Computed values

GaAs doped to 10^19.5 cm⁻³ with beryllium and grown at 950 °C with the anion chemical potential a fraction 0.5 of the way from the anion-poor to the anion-rich limit by HSE (33% exact exchange) defect energies in mass action → log10 of the holes per cm³ 19.50, log10 of the compensating charge per cm³ 15.39, log10 of the solubility per cm³ 20.22, supersaturation -0.361 eV
WS2 doped to 10^20.7 cm⁻³ with niobium, grown at 1100 °C in 10^−4 bar of hydrogen with the anion chemical potential a fraction 0.75 of the way from the anion-poor to the anion-rich limit, and subsequently annealed at 675 °C by VASP (PBEsol) (remark: hydrogen from H2 or its compound with the anion, whichever gives it the lower chemical potential) → log10 of the holes per cm³ 20.70, acceptor level 0.110 eV, log10 of the solubility per cm³ 20.90, supersaturation -0.162 eV
10^20.15 cm⁻³ Ga-doped Ge after growth at 600 °C in 10^−1 bar of hydrogen followed by an anneal at 300 °C by VASP (PBEsol with hybrid band edges) → log10 of the holes per cm³ 20.15, log10 of the compensating charge per cm³ 12.61, supersaturation -0.139 eV
CuI, doped with 10^19.25 cm⁻³ Se, grown at 250 °C with anion share 0.69 by VASP (PBEsol with hybrid band edges) → log10 of the holes per cm³ 18.45, log10 of the compensating charge per cm³ 18.95, log10 of the solubility per cm³ 15.92, supersaturation 0.182 eV